Computed values

ordered Mg0.5Cd0.25Zn0.25S (I-42m) by DFT (r2SCAN) => ΔH_f -1.27 eV atom⁻¹
lutetium oxide (Lu3O) (P-3m1) by DFT (r2SCAN) => ΔH_f -1.54 eV atom⁻¹
Dy3RuGa3 (C2/m) by DFT (r2SCAN) => ΔH_f -0.69 eV atom⁻¹
Ca3GeSe2S2 (Pmn21) by r2SCAN+rVV10 => ΔH_f -1.85 eV atom⁻¹